compound  system  functional  remark  E$_{slab}$+ads − E$_{slab}$ − E$_{ads}$,free [eV]
Ti(OMe)4 adsorbed on α-cristobalite SiO2(101) with 4.9 single silanols per nm²  molecular adsorption, coverage 0.61 nm⁻²  rev-vdW-DF2//r2SCAN+rVV10  the same calculation in r2SCAN+rVV10 missed its lab check; counts from the monomer, though the vapour can be largely dimers  -1.07